DFT results

Calculations on D022 TaAl3 (I4/mmm) with r2SCAN meta-GGA yield a DOS within ~0.4 eV of EF of 0.162 states/eV per atom and a maximum phonon frequency at Γ (simulation cell) of 368.9 cm⁻¹. With DD-RSH-CAM, we obtain for wurtzite CdSe (P63mc) (at 1 GPa) a theoretical min. direct gap of 1.766 eV. Experimentally, CdSe (P63mc) at ambient pressure has a band gap of 1.7 eV (300 K). With r2SCAN meta-GGA, we obtain for Ta2NbC2N (Cm) an atomic volume of 11.3 Å³ per atom. Calculations on Ti2V2CN3 (Imm2, #44) with HSE06 hybrid DFT (remark: doubtful: it includes the strain energy of another functional's geometry) yield a ΔHf of -1.28 eV/atom. With LDA+SOC, we obtain for NiCuTe (F-43m) a DOS within ~0.2 eV of EF of 0.520 states/eV per atom and a ⟨vF⟩ of 5.732 10⁵ m/s. Calculations on Ta2P3 (P-6m2, #187) (same cell size and shape as Mo2P3) with vdW-DF yield a DOS within ~0.2 eV of EF of 0.666 states/eV per atom. With DFT-LDA, we obtain for 1T-titanium(IV) sulfide (P-3m1, #164) (under +1.2% shear between [1-100] and [11-20]) a DOS within ~0.2 eV of EF of 0.186 states/eV per atom, a ⟨vF⟩ of 2.854 10⁵ m/s, an E_strain of 0.477 meV atom⁻¹ and a τ of 0.752 GPa. Calculations on In5P3As2 (C2, #5) with DFT (PBEsol) (remark: without LO-TO splitting) yield a highest phonon wavenumber at q = 0 (without LO–TO splitting) of 326 cm⁻¹.